Calculated properties

formula; symmetry; case; method; remark; result
Zn2SnO4 (dizinc stannate); P4_122, tetragonal; Cd-for-Zn substitution, on the 4c site with 4 O neighbours at a mean 1.99 Å; r²SCAN; this charge state isn't settled; "distance between Cd and its nearest neighbor O in the +1 charge state 2.12 Å; off-centre displacement of the Cd atom at charge +1 0.03 Å"
HfO2 (hafnium(IV) oxide); P4_2/nmc, tetragonal; Cd-for-Hf substitution; r²SCAN; -; "distance between Cd and its nearest neighbor O in the 0 charge state 2.22 Å; off-centre displacement of the Cd atom at charge 0 0.13 Å"